Simulation summary

Task: estimate the GGA-PBE result for Al in No. 229.
Answer: density 2.648 g/cm³, mean distance to the nearest neighbour 2.801 Å, lattice constant a 3.235 Å and shortest distance from Al to another atom 2.801 Å
As measured, Al (Fm-3m) has a density of 2.699 g/cm³ (99.996% Al).

Task: estimate the r2SCANh result for ordered Hf0.75Ti0.25O2 in No. 10 (at 3 GPa).
Answer: calculated smallest direct gap 3.685 eV

Task: estimate the r²SCAN result for Fe4B3C3O15 in R3.
Answer: net moment 0.0 μB per atom

Q: What does PBE+D3(BJ) give for VSnS4 in No. 10 (+1.5% biaxial strain in the (100) plane)?
A: The lattice constant a is 5.340 Å, the lattice constant b is 3.498 Å, the lattice constant c is 6.361 Å, the density is 4.163 g/cm³, the mean distance to the nearest neighbour is 2.420 Å and the shortest distance from V to its first shell of neighbours is 2.377 Å.